Formula, Symmetry, System, Theory, Remark, Result
Mo (molybdenum), Im3̄m, "Co impurity on the (110) surface, surface: vicinal (5 4 1̄), unreconstructed, step direction: [11̄1], terrace width: 11.5 Å, line density: 1 Co per 8.1 Å of step, site: step foot, top layer, substituting Mo", DFT-PBEsol, -, height above the unrelaxed step edge -2.31 Å; offset from the unrelaxed step edge towards the lower terrace 1.29 Å; shortest Co-Mo distance 2.60 Å
the gas-phase dissociation InMe2Ph⁻ → InMePh⁻ + CH3, -, -, ωB97M-V//ωB97X-D3(BJ), not checked against measurements, dissociation energy at 0 K 1.68 eV
"free-standing HfO₂ slab (parent phase: polar orthorhombic Pca21, orientation: (111), cation layers: 8)", -, "polar axis [001], no adsorbates", r2SCAN+rVV10, not checked against measurements, polar displacement in the film's middle as a share of the bulk's (along the bulk's direction) 75 %; polar displacement of the cations relative to the anions in the film's middle (in-plane magnitude) 0.220 Å; polar displacement of the cations relative to the anions in the film's middle (toward the positive face) 0.063 Å
electron-impact ion-pair formation from gas-phase MoO₂Cl(NH₂) giving MoOCl(NH₂)⁺ and O⁻, -, -, PBE0-D3(BJ)//ωB97X-D3(BJ), not checked against measurements, thermochemical threshold energy at 0 K 12.95 eV
alpha-cristobalite SiO₂ (101) surface carrying 4.9 × 10¹⁴ NH₂/cm², -, "band of the rock of NH2 bonded to Si (4 modes per cell) at the reacting site after the step N-H* + HfCl4 → N-HfCl3* + HCl, cell area 1.6 nm²", r2SCAN+rVV10, "not checked against measurements; one of several forms of this termination; the product may have lower forms; less sure, as it couples to atoms that were held", "infrared intensity (per cell, field normal to the surface) 8.4 km/mol"
BaMg2Si2, I4/mmm, r2SCAN structure, r2SCAN+SOC, -, mean Fermi velocity 5.09 ×10⁵ m/s
gas-phase reaction HfCpCl3 + Si(NH2)4 → Hf(NHSi(NH2)3)Cl3 + CpH, -, second reactant: a molecular model of an amino group; surface modeled: silicon nitride, transition-state theory with Eckart tunneling on PW6B95-D3(BJ)//ωB97X-D3(BJ), "not checked against measurements; the pair has a much lower bound form, so the molecule may stay on the site instead; another of the model's groups binds in the highest saddle, which may lie too low", "log10 of the rate constant in cm³ molecule⁻¹ s⁻¹ (100 °C, high-pressure limit) -23.7; log10 of the rate constant in cm³ molecule⁻¹ s⁻¹ (200 °C, high-pressure limit) -22.2; log10 of the rate constant in cm³ molecule⁻¹ s⁻¹ (300 °C, high-pressure limit) -21.2; log10 of the rate constant in cm³ molecule⁻¹ s⁻¹ (400 °C, high-pressure limit) -20.4"
gas-phase reaction P(OMe)3 + H2O → P(OH)(OMe)2 + MeOH, -, -, ωB97M(2)//PBE0-D3(BJ), not checked against measurements; the barrier from the reactants' complex may be much higher, "activation enthalpy at 298 K (one step, from separated reactants) 156.7 kJ/mol"